Computed values

crystal, symmetry, theory, remark, result
tetragonal InCuSb, P4/nmm, DFT-r2SCAN, -, ab-plane electron-phonon resistivity at room temperature 9.975 μΩ cm; phonon-limited electrical resistivity ρc at room temperature 13.39 μΩ cm; electron-phonon coupling constant λ 0.461; electron MFP at room temperature 10.80 nm
rhombohedral Al2GaB2As5, R3m, DFT-PBEsol, without LO-TO splitting, maximum zone-center phonon frequency (no LO-TO splitting) 652 1/cm